DFT results

fcc Ir [Fm-3m], Zn on Ir's site
functional: DFT (r2SCAN)
remark: the same calculation in PBEsol missed its lab check
V$_{rel}$: -0.6 Å^3
strain derivative of the formation energy under tensile biaxial strain in the (111) plane: 21 meV/%
∂E$_{form}$/∂ε for [100] uniaxial loading with free lateral relaxation, tensile strain positive: 6 meV/%

F-covered Cu(110) at a coverage of 22.3 F atoms/nm², starting from the clean surface, reaction HF(g) → F(surface) + 1/2 H2(g), 0.72 nm² cell
functional: r²SCAN+rVV10
remark: this method missed its lab check; a rebuilt layer, which a real surface needn't reach
mean differential reaction energy over the range from zero to this coverage: -0.15 eV

gas-phase ZrF(OH)$_{2}$ fragmentation yielding ZrF(OH) and OH
functional: CCSD(T)//ωB97X-D3(BJ)
remark: not checked against measurements; a ground state's spin is unsure
bond cleavage energy at 0 K: 5.80 eV

YCuIn [P-62m], r2SCAN structure
functional: LAK + Boltzmann transport with a constant mean free path
remark: the same calculation in r2SCAN missed its lab check; so anisotropic that a polycrystal's value can lie far from the mean
ordinary R$_{H}$ (B ∥ a, B → 0, 295 K): 2.17 ×10⁻¹⁰ m³/C
low-field ordinary Hall coeff. (295 K, B ∥ c, n-type negative): 18.0 ×10⁻¹⁰ m³/C
orientationally averaged weak-field ordinary Hall coefficient at 295 K: 7.44 ×10⁻¹⁰ m³/C

Hf$_{0.5}$Zr$_{0.5}$O$_{2}$:Yb (Pca2₁, 6.25% cation-site substitution, 1.56% of O sites vacant for charge balance), stress-free, one quasi-random Hf15Zr15Yb2O63 cell, single domain, axis 1 the long one and 3 along the polarization as counted from fluorite
functional: hybrid DFT (HSE06)
remark: not checked against measurements
piezoelectric strain coefficient d$_{33}$: -1.4 pm/V
piezoelectric strain coefficient d$_{31}$: -3.2 pm/V
piezoelectric strain coefficient d$_{32}$: -2.1 pm/V
piezoelectric strain coefficient d$_{15}$: -3.2 pm/V
piezoelectric strain coefficient d$_{24}$: 6.5 pm/V
d33,f (clamped film, along c): -2.92 pm/V

Heusler AlTiCu$_{2}$
functional: TASK
remark: not checked against measurements
Fermi surface area (both spin channels included): 26.6 Å⁻²
mean Fermi velocity v$_{F}$: 5.84 ×10⁵ m/s
electronic density of states at the Fermi energy, N(E$_{F}$): 0.379 states/(eV atom)

gas-phase ligand exchange Rh(cod)Cp + Al(CH3)3 → Rh(CH3)(cod) + Al(CH3)2Cp, cod: 1,5-cyclooctadiene
functional: ωB97X-D3(BJ)
singlet TS entropy with respect to the isolated reactants (step 1 of 2, 298 K, 1 bar): -208.7 J/(mol K)
ZPE correction to the TS enthalpy relative to the isolated reactants (singlet surface, step 1 of 2): 7.0 kJ mol⁻¹

single Cl_Si defect 3.1 Å beneath the Si-terminated (111) surface of C54-TiSi$_{2}$, axes a < b < c
functional: r²SCAN+rVV10 on rescaled rev-vdW-DF2 geometries
remark: the same calculation in rev-vdW-DF2 missed its lab check on pure metals; the clean surface is partly reconstructed
formation energy of substitutional Cl on the Si site relative to HCl(g) − 1/2 H$_{2}$(g) and Si(s): 2.12 eV
seg. energy (ref. like site at depth 4.4 Å, negative favors this site): -0.04 eV

binding of neutral C$_{3}$H$_{7}$NO$_{2}$ to [Ti(OH)$_{4}$(H$_{2}$O)$_{2}$] in water yielding [Ti(C$_{3}$H$_{6}$NO$_{2}$)(OH)$_{3}$(H$_{2}$O)] and 2 H$_{2}$O, ligand, in any protonation state: L-alaninate
functional: DLPNO-CCSD(T)/CBS//B3LYP-D4 plus ωB97M-V/SMD solvation with no outer waters
remark: not checked against measurements, and ωB97M-V/SMD's mean absolute error on binding constants is 8.1 log units
base-10 logarithm of the equilibrium constant at 25 °C: 9.5

α-Al$_{2}$O$_{3}$(0001) (hydroxylated, bridging OH: 15.3 nm⁻²), band of the antisymmetric Si-C stretch of CH3 bonded to Si (mixed with the rock of CH3 bonded to Si; 2 modes per cell) at the reacting site after the step O-H* + SiMe3(NMe2) → O-SiMe3* + HNMe2, 1.4 nm² cell
functional: DFT (PBEsol)
remark: such values missed their lab check in r2SCAN+rVV10; the product may have lower forms
intensity-weighted band centre (harmonic): 645 cm⁻¹

2H-WSe2 [P63/mmc], F on Se's site
functional: hybrid DFT (HSE06)
remark: this method missed its lab check
E(0/+1) - E$_{VBM}$: 0.72 eV
donor ionization energy (0/+1): 0.79 eV

Ir$_{5}$Sc$_{2}$SiB$_{2}$ [P4/mbm], r2SCAN structure
functional: r²SCAN with spin–orbit coupling + Boltzmann transport with a constant mean free path
remark: the same calculation in r2SCAN missed its lab check; so anisotropic that a polycrystal's value can lie far from the mean
apparent carrier concentration from the magnitude of the mean Hall coefficient at 295 K: 0.740 ×10²² cm⁻³
ratio of Hall mobility to mean free path (in nm) at 295 K: 3.59 cm²/(V s)

vacancy of As beside a vacancy of As in free-standing monolayer arsenene (buckled honeycomb)
functional: hybrid DFT (HSE06)
remark: the carrier is lower when delocalised; a lower state was found; such values missed their lab check
E(0/+1) - E$_{VBM}$: -0.39 eV
donor ionization energy (0/+1): 2.66 eV
(+1/0) charge transition level relative to the vacuum level: -6.24 eV

zincblende Si$_{0.5}$Ge$_{0.5}$, Cu replacing Si, an ordered alloy, charge 0, spin 1/2, about Cs symmetry, nucleus: Cu with 4 Ge at 2.33 to 2.39 Å, part of the defect, 2.39 Å from the atom with the most spin
functional: hybrid DFT (HSE06)
remark: transition-metal guests' couplings missed their lab check; not the lowest state that a search found; not HSE06's ground state; probably depends on the cell's size; a mean over unlike nuclei or directions; sensitive to the k-mesh; much of the isotropic part may be the PAW potential's error; rough, as it's sensitive to the k-mesh; the orbital term is left out, and may be large
⁶³Cu A-tensor eigenvalue with the smallest absolute value: 48.5 MHz
principal value of A(⁶³Cu) with the second-largest magnitude: -81.6 MHz
principal value of A(⁶³Cu) with the largest magnitude: -135 MHz
core-polarization contribution to the isotropic hyperfine coupling constant of ⁶³Cu: -14.8 MHz

surface reaction CH$_{2}$C(O)CHC(C)O* + O* ⟶ CH$_{2}$C(O)CC(C)O* + OH* on the Mo(321) slab
functional: r²SCAN+rVV10//rev-vdW-DF2
remark: not checked against measurements
ΔE$_{rxn}$ (species adsorbed separately): 0.75 eV

reaction of the OH⁻ anion with In(OH)$_{2}$(H$_{2}$O)–OIn(OH)$_{2}$(H$_{2}$O) (model compound for In$_{2}$O$_{3}$) that cleaves the In–O linkage in water, 3 further explicit waters, etchant at 1 mol/L, hydrolysis
functional: ωB97M-V/C-PCM//B3LYP-D4
remark: this method missed its lab check; the metal has fewer neighbors than in many solids, so may react far more easily than its film; the metal may hold too few waters; ωB97M-V's barriers on metals are below measured ones; forms with a further bridge, which can be much lower, were left out
Gibbs free energy barrier at 25 °C (largest rise from the reactants or any preceding minimum): 25.8 kJ mol⁻¹
log10 of the per-bond transition state theory rate in s⁻¹ at 25 °C in 1 M etchant: 8.3

clean Si(001)-2×1, with one As atom in the nearest like top site that isn't bonded to the site, reaction Si2H6(g) → Si2H5* + H* (dissociative adsorption) at the two atoms of one dimer (bare Si and bare Si), 2.36 nm² cell
functional: transition-state theory on rev-vdW-DF2//r²SCAN+rVV10
remark: r2SCAN+rVV10 missed its lab check on barriers
log10 of the reaction rate per free site in s⁻¹ from the gas at 1 Torr and 400 °C: 3.1
log10 of the reaction rate per free site in s⁻¹ from the gas at 1 Torr and 600 °C: 2.7
log10 of the reaction rate per free site in s⁻¹ from the gas at 1 Torr and 800 °C: 2.5
log10 of the reaction rate per free site in s⁻¹ from the gas at 1 Torr and 1000 °C: 2.4
log10 of the rate constant in s⁻¹ from the adsorbed state at 400 °C: 9.8
log10 of the rate constant in s⁻¹ from the adsorbed state at 600 °C: 10.2

α-cristobalite SiO2(101) with 4.9 Si-H per nm², recoil ejection of H from the surface, kick along the outward normal to the H atom, which has 1 H-Si bond to the surface and is outermost, 1.63 nm² cell at 0 K, one trajectory after a recoil of 4.518 eV
functional: r²SCAN molecular dynamics
H restoring force (t = 1.93 fs): 3.43 eV/Å
H restoring force (t = 4.42 fs): 2.96 eV/Å
H restoring force (t = 8.16 fs): 1.00 eV/Å
H restoring force (t = 13.55 fs): 0.42 eV/Å

gas-phase reaction Ru(chd)(CO)2 + SiH(OSiH3)3 → RuH(Si(OSiH3)3)(chd)(CO)2, second reactant: a molecular model of a hydride; surface modeled: silica; chd: 1,3-cyclohexadiene
functional: PW6B95-D3(BJ)//ωB97X-D3(BJ)
remark: not checked against measurements; the bond is only partly broken in the product
enthalpy of reaction at 298 K: -112.7 kJ mol⁻¹

NaCl-type yttrium monosulfide
functional: TASK
remark: not checked against measurements
G/A (ballistic) across (001): 0.706 ×10¹⁵ S/m²
G/A (ballistic) across (110): 0.758 ×10¹⁵ S/m²
G/A (ballistic) across (111): 0.778 ×10¹⁵ S/m²
average Sharvin conductance per unit area over all plane orientations: 0.748 ×10¹⁵ S/m²

amorphous In-Ga-Zn oxide (In:Ga:Zn = 1:3:2), Zn atom (neighbours O at 2.01, 2.04, 2.05, 2.19 and 2.33 Å; nearest metal Zn at 2.93 Å; 2.93 Å from the defect) at interstitial H (charge +1; as a hydroxyl; nearest metals Ga at 2.4 Å, Zn at 2.5 Å, Zn at 2.8 Å, Zn at 2.9 Å and Zn at 2.9 Å)
functional: DFT (r2SCAN)
remark: such values missed their lab check; a learned potential made the glass
zinc-67 quadrupolar coupling C_Q: 26.3 MHz
asymmetry η$_{Q}$ of the quadrupole coupling tensor: 0.62

gas-phase reaction of Cu(dmap)2 with atomic hydrogen to give Cu(CH$_{3}$N(CH$_{2}$)CH$_{2}$CH(CH$_{3}$)O)(dmap) and H$_{2}$, dmap: 1-dimethylamino-2-propoxide
functional: ωB97M-V//ωB97X-D3(BJ)
remark: spin-contaminated
Eckart tunnelling factor κ at 100 °C for the highest TS: 1.1
Eckart tunnelling factor κ at 200 °C for the highest TS: 1.1
Eckart tunnelling factor κ at 300 °C for the highest TS: 1
Eckart tunnelling factor κ at 400 °C for the highest TS: 1

substrate-free Hf$_{0.5}$Zr$_{0.5}$O$_{2}$ film with a thickness of 8 cation layers, cut parallel to the (011) plane of the polar Pca21 crystal, polar axis c, Hf and Zr in alternate planes, with 1 × (F⁻ added on the positive face and H⁺ added on the negative face) per 37 Å² cell
functional: r²SCAN+rVV10
remark: not checked against measurements
effective coordination number (ECoN) of cation layer 1 from the positive polar face: 5.5
effective coordination number (ECoN) of cation layer 2 from the positive polar face: 6.5
effective coordination number (ECoN) of cation layer 3 from the positive polar face: 6.8
effective coordination number (ECoN) of cation layer 4 from the positive polar face: 6.7
effective coordination number (ECoN) of cation layer 5 from the positive polar face: 6.7
effective coordination number (ECoN) of cation layer 6 from the positive polar face: 6.7

dissociation of adsorbed SiH$_{3}$OC(CH$_{3}$)(CHC(CH$_{3}$)(O)) into acac* and SiH$_{3}$* on Ni(111), acac: acetylacetonate
functional: optB88-vdW//rev-vdW-DF2
remark: the same calculation in rev-vdW-DF2 missed its lab check; the path may rise further; it probably has a faster way to split; only an estimate, as no saddle converged
E$_{TS}$ − E(gas-phase reactant): -0.74 eV

amorphous InGaZnO$_{4}$ cooled from the melt at 270 K/ps, Zn atom (bonded to 4 O; 3.20 Å from the defect) at an O vacancy holding one H (charge +1; as H on metal; the missing O was bonded to 1 In and 2 Ga; nearest metals Ga at 1.8 Å, Ga at 2.0 Å, In at 2.5 Å, In at 3.2 Å and Zn at 3.2 Å)
functional: LAK on r²SCAN geometries
remark: such values missed their lab check; a learned potential made the glass; includes a lasting rearrangement of the glass
zinc-67 quadrupolar coupling C_Q: -24.2 MHz

Σ11 (332)[1-10] symmetric tilt grain boundary in diamond-cubic Ge
functional: hybrid DFT (HSE06)
remark: not checked against measurements; may depend on the cell's size
γ$_{GB}$: 0.363 J/m²

boron nitride [F-43m], Sb replacing B, charge +2, no free-carrier scattering, 1e20 defects/cm³
functional: r²SCAN + T-matrix and Boltzmann transport
remark: this method missed its lab check on dopants that give free carriers; the defect's scattering is probably a little low
lattice contribution to the thermal conductivity at 200 K: 364 W/mK
lattice contribution to the thermal conductivity at 400 K: 280 W/mK
lattice contribution to the thermal conductivity at 600 K: 245 W/mK

β-Si$_{3}$N$_{4}$(0001) surface with 6.0 NH$_{2}$ and 6.0 NH groups per nm², Al atom (in C2H11AlHfN3; bonded to 2 N and 2 C) of the adsorbed product of the step Hf-N-H* + AlMe3 → Hf-N-AlMe2* + CH4 (earlier: HfCl4 binds at N-H and loses Cl as HCl, then NH3 replaces the grafted group's Cl with NH2, releasing HCl (three times)), coverage 0.67 per nm²
functional: PBEsol ΔSCF on r²SCAN+rVV10 geometries
remark: not checked against measurements; the product may have lower forms
Al 2p3/2 binding energy shift relative to Al bonded to 3 C in gas-phase trimethylaluminum: -3.53 eV

single F-for-O substitution in an amorphous oxide with cation composition In:Ga:Zn = 5:1:6, at an O site originally bonded to Zn at 2.02 Å, In at 2.14 Å, Zn at 2.24 Å, In at 2.36 Å, Fermi level at the conduction band minimum, against ½F2 and ½O2
functional: DD-PBE0
remark: a learned potential made the glass; not checked against measurements; one site in one model; the ion has left its site, so it's more like an interstitial near a neutral vacancy
defect formation energy E^f[X^q] for q = -1: -0.28 eV

H/Al$_{0.25}$Ga$_{0.75}$N(0001), reaction Mg(C5H5)2(g) + H* → MgC5H5* + C5H6(g) (exchange with a surface group; the molecule's C atom bonds to the surface group's H atom, and the rest of the molecule stays on the surface) at a surface Ga atom, H on three top atoms in four, 1.04 nm² cell
functional: r²SCAN+rVV10
remark: not checked against measurements; a higher saddle may lie on the way; a lower path may exist; crowded by its periodic images; one random arrangement of the alloy; other bonds change too
activation energy from the start of the reaction path: 1.09 eV
relative energy of the transition state (zero = separated reactants): -0.01 eV
reverse activation energy from the adsorbed products: 0.14 eV

the gas-phase dissociation C2HCl3⁺ → CCl2CCl + H⁺, parent molecule: trichloroethylene
functional: ωB97M-V//ωB97X-D3(BJ)
remark: not checked against measurements
fragmentation energy at 0 K: 8.98 eV

polar orthorhombic (Pca21) HfO2 with Y on 3.12% of the cation sites and F on 1.56% of the anion sites, stress-free, one quasi-random Hf31YO63F cell
functional: r²SCAN+rVV10
cell volume per cation: 33.31 Å^3
mean displacement of the anions along the polar axis from the cubic fluorite positions: 0.284 angstrom